amorphous InGaZnO_x (In/Ga/Zn molar ratio 1/3/2), O atom (neighbours Ga at 1.85 Å (which has 4 O), Ga at 1.87 Å (4 O), Zn at 2.14 Å (3 O), Zn at 2.31 Å (4 O); 2.53 Å from the defect) at an O vacancy (charge 0; the missing O was bonded to 1 Ga and 3 Zn; nearest metals Zn at 1.4 Å, Ga at 1.6 Å, Zn at 2.0 Å, Zn at 2.0 Å and Ga at 3.1 Å) by LAK on r2SCAN geometries (remark: such values missed their lab check; a learned potential made the glass) -> quadrupole coupling C_Q of ¹⁷O 3.70 MHz, field-gradient asymmetry η 0.65
amorphous InGaZnO_x (In/Ga/Zn molar ratio 3/1/2), O atom (bonded to 2 In, 1 Ga and 1 Zn; 3.43 Å from the defect) at an O vacancy (charge 0; the missing O was bonded to 3 In; nearest metals In at 1.3 Å, In at 1.9 Å, In at 2.6 Å, In at 3.6 Å and Zn at 3.8 Å) by HSE06 on r2SCAN geometries (remark: such values missed their lab check; a learned potential made the glass) -> quadrupole coupling C_Q of ¹⁷O -3.98 MHz
amorphous In-Ga-Zn oxide (In:Ga:Zn = 2:2:1), O atom (bonded to 3 In and 1 Ga at 1.84 to 2.40 Å), defect-free, quenched sample 3 by r2SCAN (remark: such values missed their lab check; a learned potential made the glass) -> quadrupole coupling C_Q of ¹⁷O 1.01 MHz, field-gradient asymmetry η 0.66
amorphous-phase InGaZnO4, O atom (bonded to 2 In and 2 Zn at 1.95 to 2.24 Å), quenched sample no. 3, free of defects by LAK on r2SCAN geometries (remark: such values missed their lab check; a learned potential made the glass) -> quadrupole coupling C_Q of ¹⁷O 1.80 MHz
amorphous InGaZnO_x (In/Ga/Zn molar ratio 2/1/1), O atom (bonded to 2 In, 1 Ga and 1 Zn; 3.78 Å from the defect) at interstitial H (charge +1; as a hydroxyl; nearest metals Ga at 2.3 Å, Zn at 2.5 Å, In at 2.7 Å, Ga at 2.7 Å and Zn at 2.8 Å) by LAK on r2SCAN geometries (remark: such values missed their lab check; a learned potential made the glass) -> quadrupole coupling C_Q of ¹⁷O -2.80 MHz
In-Zn-O in the amorphous phase (In:Zn at. ratio 1:3), O atom (bonded to 2 In and 2 Zn; 2.81 Å from the defect) at an O vacancy holding two H (charge +2; as one H on metal and a hydroxyl; the missing O was bonded to 2 In and 2 Zn; nearest metals Zn at 1.8 Å, Zn at 2.3 Å, In at 2.5 Å, In at 2.6 Å and Zn at 2.8 Å) by HSE06 on r2SCAN geometries (remark: such values missed their lab check; a learned potential made the glass; the sign means little, as η is near 1) -> quadrupole coupling C_Q of ¹⁷O -3.67 MHz
In-Ga-O in the amorphous phase (In:Ga at. ratio 1:5), O atom (bonded to 3 Ga at 1.82 to 2.08 Å), quenched sample no. 2, free of defects by LAK on r2SCAN geometries (remark: such values missed their lab check; a learned potential made the glass) -> quadrupole coupling C_Q of ¹⁷O -4.21 MHz
amorphous In-Ga-Zn oxide (In:Ga:Zn = 5:1:3), O atom (bonded to 3 In and 1 Ga at 1.88 to 2.41 Å), defect-free, quenched sample 1 by r2SCAN with semicore states (remark: such values missed their lab check; a learned potential made the glass) -> quadrupole coupling C_Q of ¹⁷O 3.51 MHz
amorphous In-Ga-Zn oxide (In:Ga:Zn = 4:2:3), O atom (bonded to 2 In and 1 Ga; 3.24 Å from the defect) at interstitial H (charge -1; as a hydroxyl; nearest metals Zn at 2.3 Å, Zn at 2.3 Å, Zn at 2.5 Å, In at 2.7 Å and In at 3.1 Å) by r2SCAN (remark: such values missed their lab check; a learned potential made the glass; it may ionize in a larger cell; metals trap two of the electrons, and in HSE06 such forms are almost never as stable as charge +1) -> quadrupole coupling C_Q of ¹⁷O 5.50 MHz, field-gradient asymmetry η 0.15
amorphous InGaZnO_x (In/Ga/Zn molar ratio 1/1/2), O atom (bonded to 1 Ga and 3 Zn; 3.19 Å from the defect) at interstitial H (charge -1; as H on metal; nearest metals Zn at 1.7 Å, In at 2.1 Å, Zn at 2.3 Å, Ga at 2.6 Å and In at 3.2 Å) by r2SCAN (remark: such values missed their lab check; a learned potential made the glass; usually not the lowest form at this charge; the sign means little, as η is near 1) -> quadrupole coupling C_Q of ¹⁷O -1.55 MHz, field-gradient asymmetry η 0.91
amorphous InGaZnO_x (In/Ga/Zn molar ratio 3/2/1), O atom (bonded to 4 In; 3.26 Å from the defect) at an O vacancy (charge 0; the missing O was bonded to 2 In, 1 Ga and 1 Zn; nearest metals Zn at 1.7 Å, Ga at 1.7 Å, In at 2.6 Å, In at 3.0 Å and In at 3.7 Å) by HSE06 on r2SCAN geometries (remark: such values missed their lab check; a learned potential made the glass) -> quadrupole coupling C_Q of ¹⁷O 2.36 MHz
In-Ga-O in the amorphous phase (In:Ga at. ratio 3:1), O atom (bonded to 3 In and 1 Ga at 1.95 to 2.51 Å), quenched sample no. 4, free of defects by r2SCAN (remark: such values missed their lab check; a learned potential made the glass) -> quadrupole coupling C_Q of ¹⁷O 3.77 MHz, field-gradient asymmetry η 0.86
amorphous In2O3, O atom (bonded to 4 In; 3.52 Å from the defect) at interstitial H (charge -1; as a hydroxyl; nearest metals In at 2.6 Å, In at 2.7 Å, In at 2.8 Å, In at 2.9 Å and In at 2.9 Å) by r2SCAN (remark: such values missed their lab check; a learned potential made the glass; it may ionize in a larger cell; metals trap two of the electrons, and in HSE06 such forms are almost never as stable as charge +1; includes a lasting rearrangement of the glass) -> quadrupole coupling C_Q of ¹⁷O -3.19 MHz, field-gradient asymmetry η 0.35
In-Ga-O in the amorphous phase (In:Ga at. ratio 1:1), O atom (bonded to 2 In and 2 Ga at 1.91 to 2.31 Å), quenched sample no. 2, free of defects by r2SCAN with semicore states (remark: such values missed their lab check; a learned potential made the glass; the sign means little, as η is near 1) -> quadrupole coupling C_Q of ¹⁷O -2.58 MHz
In-Zn-O in the amorphous phase (In:Zn at. ratio 2:1), O atom (bonded to 4 In; 3.94 Å from the defect) at interstitial H (charge +1; as a hydroxyl; nearest metals Zn at 2.4 Å, Zn at 2.5 Å, In at 2.6 Å, In at 2.7 Å and In at 2.9 Å) by LAK on r2SCAN geometries (remark: such values missed their lab check; a learned potential made the glass) -> quadrupole coupling C_Q of ¹⁷O 1.42 MHz
amorphous Ga-Zn oxide (Ga:Zn = 1:1), O atom (bonded to 1 Ga and 2 Zn at 1.83 to 1.97 Å) (the lower in coupling of 2 such), defect-free, quenched sample 1 by r2SCAN (remark: such values missed their lab check; a learned potential made the glass) -> quadrupole coupling C_Q of ¹⁷O 3.70 MHz, field-gradient asymmetry η 0.72